{"formula": "OH-terminated α-cristobalite SiO2(101) with 4.9 single Si-OH groups per nm²", "case": "band of the Si-O stretch of OH bonded to Si (mixed with the bend of OH bonded to Si; the lower in wavenumber of 2 such; one mode per cell) at the reacting site after the step O-HfCl3* + H2O → O-HfCl2(OH)* + HCl (earlier: HfCl4 binds at O-H and loses Cl as HCl), 1.6 nm² cell", "xc": "PBEsol", "remark": "not checked against measurements; the product may have lower forms", "IR band intensity per simulation cell (electric field along the surface normal) [km/mol]": 34}
{"formula": "β-Si3N4(0001) with NH2 and NH coverages of 6.0 and 6.0 nm⁻²", "case": "band of the N-H stretch of hydrogen-bonded NH2 bonded to Hf and Si (one mode per cell) at the reacting site before the step N-H* + N-HfCl3* → (N)2HfCl2* + HCl (earlier: HfCl4 binds at N-H and loses Cl as HCl), 1.5 nm² cell", "xc": "r2SCAN+rVV10", "remark": "not checked against measurements", "IR band intensity per simulation cell (electric field along the surface normal) [km/mol]": 30}
{"formula": "Si(001)-(2×1) surface terminated with hydrogen except at the reaction site", "case": "band of the symmetric Si-B stretch of BH2 bonded to two Si (one mode per cell) at the reacting site after the step B2H6(g) → BH3* + BH3(g) (at the two atoms of one dimer (bare Si and bare Si)), 2.4 nm² cell", "xc": "PBEsol", "remark": "not checked against measurements; the product may have lower forms; rough, from few k-points", "IR intensity per cell summed over both in-plane directions [km/mol]": 0.0}